Simulation summary

Task: estimate the AM05 result for As4PdPt3Zr3 (Cm, No. 8) (remark: doubtful: it includes the strain energy of another functional's geometry).
Answer: ΔEf -0.74 eV per atom

Q: What does HSE06 give for neutral interstitial oxygen in Al2NP (Pmn21, No. 31) (32-atom cell)?
A: The theoretical largest spacing between adjacent energy levels near the Fermi level is 1.020 eV and the theoretical occupied-unoccupied gap is 1.020 eV.

Q: What does r2SCAN+SOC give for a neutral calcium monovacancy in CaGe2Rh2 (I4/mmm, No. 139) (25-atom cell, from the pure elements) (remark: doubtful: it includes the strain energy of another functional's geometry)?
A: The formation energy is 3.34 eV.

Q: What does r2SCAN+D3(BJ)-ATM give for the (110) surface of Y2PdGa (Fm-3m) (7.4 Å film)?
A: The D(E) averaged from about 0.2 eV below to about 0.2 eV above EF is 0.706 states/eV per atom.

Q: What does r2SCAN+D3(BJ)-ATM give for aluminum-site germanium in Al2SrTe4 (Cccm, No. 66) (1 in 8) (remark: doubtful: it includes the strain energy of another functional's geometry)?
A: The energy of substitution is 1.77 eV.

Q: What does rSCAN give for the (100) surface plane of arsenopyrite-type rhodium diphosphide (15.8 Å film) (remark: doubtful: the gap is so narrow that the bands may be crossed or inverted)?
A: The theoretical Eg (direct) is 0.336 eV.

Task: estimate the HISS result for GeSbTe3 (R-3).
Answer: theoretical Eg (direct) 0.799 eV

Task: estimate the HSE06 result for V substituting for Sc in AlB2-type ScB2 (P6/mmm) (1 in 8).
Answer: D(E) averaged from about 0.4 eV below to about 0.4 eV above EF 0.187 states/eV per atom

Task: estimate the PET-OMat-S (machine-learned potential) result for RhCo2NiAl4 (R-3m).
Answer: ΔEf -0.70 eV per atom

Task: estimate the r2SCAN result for palladium-site zinc (site 2 of 2) in Ca2Pd (P31m, No. 157) (1 in 9).
Answer: energy of substitution 1.06 eV

Task: estimate the HSE06+D3 result for a two-dimensional structure of MgO6Si2Sn (R3, No. 146) (3 layers).
Answer: mean nearest-neighbor separation 1.823 angstrom, vertical distance between the top and bottom atoms 17.20 angstrom and average spacing between adjacent layers 6.809 angstrom

Q: What does r2SCAN+SOC give for gallium-site silicon in Cu2GaRuSc4 (R-3m, No. 166) (1 in 4)?
A: The energy of substitution is -0.14 eV.

Task: estimate the PBEsol result for Ag2BaIn2Mg (P-3m1, No. 164).
Answer: compression modulus 48 GPa

Q: What does mBEEF give for the (001) surface plane of Ag6Al (C2/m, No. 12) (12.6 Å film)?
A: The vacuum work function is 4.08 eV.

Task: estimate the r2SCAN result for C4Hf7Si2Zr (Cm, No. 8).
Answer: atomic volume 15.5 Å3/atom

Q: What does PBEsol+DMFT give for the (10-10) surface plane of GeNiZr (P63mc, No. 186) (3.5 Å film)?
A: The theoretical energy band gap is 0.00 eV.

Task: estimate the r2SCAN result for Mn3Ni4Pt (Cmmm, No. 65).
Answer: longitudinal wave velocity of the polycrystalline aggregate 5.219 km/s, polycrystalline shear wave velocity 2.715 km/s and elastic Debye temperature θD 390.5 K

Task: estimate the r2SCAN+D3(BJ) result for I substituting for Te (3-fold site) in In3Te4 (R-3m) (1 in 16).
Answer: cell length a 4.292 angstrom, c-axis lattice parameter 41.10 angstrom, mean dopant–neighbour distance over the 3 closest atoms 3.068 angstrom and atomic volume change ΔΩ/Ω0 0.951 %

Task: estimate the PBEsol result for the (100) surface plane of AsPU (P4/nmm, No. 129) (5.7 Å film).
Answer: surface energy σ 1.64 J m-2

Q: What does HSE06 give for neutral antisite aluminum on the scandium sublattice (site 2 of 2) in Al2InN6Sc3 (P-3m1, No. 164) (48-atom cell)?
A: The theoretical largest spacing between adjacent energy levels near the Fermi level is 2.475 eV and the theoretical occupied-unoccupied gap is 2.475 eV.

Task: estimate the PBEsol result for a neutral silicon monovacancy in Ba2PtSi (R3m, No. 160) (28-atom cell, from the pure elements).
Answer: formation energy 1.63 eV

Q: What does r2SCAN give for a neutral copper monovacancy in Ca2Cu2Mg (P-3m1, No. 164) (30-atom cell, from the pure elements) (remark: doubtful)?
A: The formation energy is 0.10 eV.

Q: What does PBEsol give for Mg2Ta2O7 (P-1)?
A: The electron effective mass is 1.44 m_0.

Task: estimate the optB88-vdW result for a two-dimensional structure of C3Ge2Si4Sn (Imm2, No. 44) (2 layers) (remark: doubtful).
Answer: vacuum work function 4.97 eV

Task: estimate the HSE06 result for a neutral N interstitial in Y2AgGe2 (P4/mbm) (30-atom cell).
Answer: D(E) averaged from about 0.4 eV below to about 0.4 eV above EF 0.300 states/eV per atom

Q: What does HSE06 give for the (001) surface plane of Au6MgZn5 (Immm, No. 71) (19.7 Å film)?
A: The D(E) averaged from about 0.2 eV below to about 0.2 eV above EF is 0.237 states/eV per atom.

Q: What does OFR2 give for neutral antisite tin on the gallium sublattice in Au3GaInSn (P21/m, No. 11) (24-atom cell)?
A: The D(E) averaged from about 0.4 eV below to about 0.4 eV above EF is 0.350 states/eV per atom.

Q: What does PBEsol give for Ir5Ti6W (Cmmm, No. 65)?
A: The ΔEf is -0.75 eV per atom.

Q: What does HSE06 give for Pu2SOF2 (P-4m2)?
A: The magnetization M is 1.67 Bohr magnetons per atom.

Q: What does r2SCAN give for Au3InSn (Pmmn, No. 59)?
A: The atomic volume is 21.2 Å3/atom.

Q: What does HSE06 give for the (100) surface plane of Ti5WZn2 (I4/mmm, No. 139) (11.3 Å film)?
A: The vacuum work function is 4.39 eV.

Task: estimate the MACE-MPA-0 (machine-learned potential) result for Ta2VO6 (Cm).
Answer: G_VRH 72.02 GPa, Hill Young's modulus EH 189.9 GPa, maximum zone-centre vibrational frequency of the computational cell 812.1 cm^-1, Poisson's ratio (Voigt–Reuss–Hill average) 0.318, longitudinal wave velocity of the polycrystalline aggregate 5.886 km/s and polycrystalline shear wave velocity 3.039 km/s